DFT results

Compound, Symmetry, System, Functional, Result
cubic NaTl2AlF6, #225, -, DFT (r2SCAN), mh* (harmonic average over directions) 1.125 m_e
Fe2Co3, -, "(0001) film, roughly 8 Å in thickness, corresponding to a {111} face of the cubic parent", WC, electronic density of states near the Fermi level (within about 0.2 eV) 0.873 states/eV per atom; degree of spin polarisation around EF -68.94 %; maximum spin magnetic moment on a single atom 2.636 μ_B